H3PO4 attack on a Hf(OH)F2-OHf(OH)3 cluster representing HfO2 with Hf–O bond rupture in aqueous medium, +3 explicit H₂O, c(etchant) = 1 mol/L, metal first coordinates the entering group, alternative to the most favorable path found / ωB97M-V/SMD//B3LYP-D4 (remark: this method missed its lab check; the metal has fewer neighbors than in many solids, so may react far more easily than its film; the metal may hold too few waters; ωB97M-V's barriers on metals are below measured ones; forms with a further bridge, which can be much lower, were left out) / Δ‡G at 25 °C (greatest increase from the reactants or any preceding local minimum) 64.1 kJ/mol